amorphous Se0.66Ge0.15As0.12In0.07 / DFT (r2SCAN) (remark: a learned potential made the glass) / low-frequency dielectric constant: 9.90
amorphous Al0.5La0.28Nb0.22O1.72 / DFT (r2SCAN) (remark: a learned potential made the glass) / low-frequency dielectric constant: 15.2
amorphous In0.48Sn0.33W0.19O1.95 / r2SCAN with HSE06's shift (remark: a learned potential made the glass) / theoretical Eg (Tauc): 3.33 eV / n (λ = 633 nm): 2.074
amorphous In0.4Mg0.3Sn0.3O1.5 / DFT (r2SCAN) (remark: a learned potential made the glass) / low-frequency dielectric constant: 14.1